Simulation summary

Mg<sub>2</sub>GeO<sub>4</sub> (space group Cmc2<sub>1</sub>) (in the unit cell of Mg<sub>2</sub>SiO<sub>4</sub>) was studied in r²SCAN, where its CBM effective mass equals 0.39 m_e. MgHgSi2P4 (space group I-4) was studied in PBEsol, where its a equals 5.649 Å, its cell length c equals 10.41 Å, its ρ<sub>calc</sub> equals 4.048 g/cm^3 and its mean nearest-neighbor separation equals 2.322 Å. Co<sub>3</sub>Al<sub>4</sub> (space group I4/mmm) (+0.75% (001) biaxial strain) was studied in r²SCAN, where its total magnetic moment per atom equals 0.52 μB per atom. Within PBEsol, Mg<sub>7</sub>CuO<sub>8</sub> (space group R-3m) is found to have a theoretical VBM–CBM gap of 0.00 eV. TiCuPd (space group P6/mmm) (in the unit cell of TiCuAu) was studied in TM, where its electronic density of states near the Fermi level (within about 0.4 eV) equals 1.035 states/eV per atom. Within PBEsol, EuTaS4 (space group C2/c) is found to have a total magnetic moment per atom of 1.02 μB per atom. Within PET-OMat-S (machine-learned potential), SrAgTeI (space group P4/nmm) is found to have an elastic stiffness coefficient c<sub>11</sub> of 24.73 GPa, an elastic stiffness coefficient c<sub>12</sub> of 14.82 GPa, an elastic stiffness coefficient c<sub>13</sub> of 17.14 GPa, an elastic stiffness coefficient c<sub>33</sub> of 39.17 GPa and an elastic stiffness coefficient c<sub>44</sub> of -10.72 GPa. Within LDA, Pb3Ge5Se2Te6 (space group Cm) is found to have a theoretical VBM–CBM gap of 0.39 eV.